Computed values

Q: What does DFT (r2SCAN) give for the 121Sb Mössbauer spectrum of LaZrSbO6 in P-31c?
A: The isomer shift against InSb (Sb) is 8.25 mm/s, the quadrupole coupling (Sb) is -0.77 mm/s, the field gradient Vzz (Sb) is 1.75 ×10²¹ V/m² and the field gradient's asymmetry (Sb) is 0.00.

Task: estimate the hybrid DFT (HSE06) result for rubidium manganese oxide (RbMn3O6) in C2/m.
Answer: sizes of the largest moments within atomic spheres (Mn) 3.36 μB